Simulation summary

wurtzite zinc oxide (No. 186), indium–copper complex (InZn–CuZn), charge +1, spin 1/2, about C1 symmetry, nucleus: Cu with 4 O at 1.91 to 2.14 Å, part of the defect and with the most spin | r²SCAN on HSE06 geometries (remark: not checked against measurements) | C_Q(⁶³Cu): 101 MHz